Computed values

According to r²SCAN, BaCdOPo [P6₃mc, No. 186] has a lowest optical phonon at the zone centre (negative if imaginary) of 29.82 cm⁻¹.
Experimentally, unstrained GeS2 (amorphous) has an optical gap of 3.07 eV. According to HSE06, GeS₂ [Pna2₁, No. 33] (on the lattice of SiS2) has a calculated band gap of 3.36 eV.
At the PBEsol level, Ag₃Au₃H₄F₂ [Cm, No. 8] shows a formation energy of -0.18 eV/atom.
At the HSE06+D3(BJ) level, Hf₃S₃SeTe₂ [P31m, No. 157] shows a volume of 24.2 Å³/atom.
According to r²SCAN, wurtzite ZnSe (-1.5% biaxial strain in the (10-10) plane) has an energy relative to the unstrained cell of 3.848 meV/atom and a mean in-plane stress, positive in tension of -1.825 GPa.
According to LDA, intermetallic ZrCuAl [P6₃/mmc, No. 194] has a formation energy of -0.38 eV/atom.
According to PBEsol, Ga₇P₂Sb₅ [R3m, No. 160] has a formation energy of -0.14 eV/atom.
According to AM05, CsCdBiCl6 [P312] has a calculated smallest direct gap of 4.104 eV.
At the LDA level, intermetallic TiNbCr₄ [F4̄3m, No. 216] shows a formation energy of -0.09 eV/atom.
At the WC level, beryllium zinc sulfide (BeZnS₂) [P3m1, No. 156] (remark: without LO-TO splitting) shows a highest zone-center phonon of 564 cm-1.
According to N12, RhAsSe [Pca2₁, No. 29] has a volume of 17.2 Å³/atom.
According to r2SCAN+SOC, intermetallic HfNbRuZn [I4/mmm, No. 139] has a volume of 16.6 Å³/atom.